Simulation summary

Mo(110) slab with a p(2×1) array of O adatoms in threefold-coordinated hollows (½ monolayer), surface Mo atom (bonded to 2 O and 10 Mo, and to Cl of the adsorbate; 1.1 Å below the adsorbate-free surface's top heavy atom; one of 2 alike) beside reacted TiCl4 (split into Cl2Ti (on Mo and O) and 2 × Cl (on Mo)), adsorbed at an areal density of 0.89/nm² / r2SCAN ΔSCF on r2SCAN+rVV10 geometries (remark: its lab check passed, but had no case like this; other products may be lower) / core-level Mo 3d5/2 binding energy (from the Fermi level, calibrated to one measured line) 228.29 eV / core-level Mo 3d5/2 binding-energy shift (relative to the substrate's own line) 0.39 eV / initial-state part of the Mo 3d5/2 shift (relative to the substrate's own line) 0.50 eV / final-state (screening) part of the Mo 3d5/2 shift (relative to the substrate's own line) -0.11 eV